First-principles data

We ran MACE-MPA-0+D3(BJ) (machine-learned potential) on Si2GeO6 in C222 (remark: doubtful: the cell and its end members may not have kept one structure) and found that its E_mix (ref. SiO2 and GeO2, both P6222) is 3.935 meV per atom.